{"compound": "amorphous InGaZnO4 (cooled at 270 K/ps)", "system": "O atom (neighbours Ga at 1.87 Å (which has 4 O), Zn at 1.94 Å (3 O), In at 2.11 Å (4 O); 2.48 Å from the defect) at an O vacancy holding one H (charge 0; as H on metal; the missing O was bonded to 2 In and 2 Zn; nearest metals Zn at 1.7 Å, Zn at 1.7 Å, In at 2.7 Å, Ga at 3.0 Å and In at 3.2 Å)", "method": "LAK on r2SCAN geometries", "remark": "a learned potential made the glass; the structure isn't a minimum in HSE06; it may ionize in a larger cell; this form is never the stable one in HSE06", "net s spin on the atom (in its PAW sphere) [electrons]": 0.006, "net p spin on the atom (in its PAW sphere) [electrons]": 0.064}